Computed values

Crystal, Case, Method, Remark, Result
CCCCC adsorbed on Mo(321), -, RPBE//rev-vdW-DF2, the same calculation in rev-vdW-DF2 missed its lab check, reaction energy of formation from gaseous CH4 and gaseous H2 7.06 eV
CHCNH* on Rh(111), -, optB88-vdW//rev-vdW-DF2, the same calculation in rev-vdW-DF2 missed its lab check, "formation energy relative to CH4(g), NH3(g) and H2(g) 2.65 eV"
Ru(cyclo[CCHCHCHCH]) adsorbed on Ru(0001) precovered with 3.9 CN per nm², 1.02 nm² cell, r²SCAN+rVV10//rev-vdW-DF2, the same calculation in rev-vdW-DF2 missed its lab check on clean surfaces, "formation energy, ΔE_form, using solid Ru, CH4 gas and H2 gas as references 5.84 eV"
interstitial fluorine in amorphous InGaZnO4, "at a site where it rests at charge -1 as a fluoride ion, with F bonded to Ga at 1.92 Å, Zn at 2.12 Å, Fermi level at the conduction band minimum, against ½F2", DD-PBE0, a learned potential made the glass; not checked against measurements; one site in one model, formation energy of the defect in the -1 charge state -3.59 eV
cyclo-CCCCHCHCH_ads at the Ir(211) surface, -, RPBE//rev-vdW-DF2, the same calculation in rev-vdW-DF2 missed its lab check, reaction energy of formation from gaseous CH4 and gaseous H2 7.87 eV